Simulation summary

crystal & space group & functional & result & measured \\
\hline
tetragonal TlInSe$_2$ & - & DFT (r2SCAN) & calculated band-gap energy 1.0 eV & band gap = 1.2 eV (indirect) \\
ScZrSi$_2$ & Pmmn & DFT (r2SCAN) & E$_{form}$ -0.9 eV/atom & - \\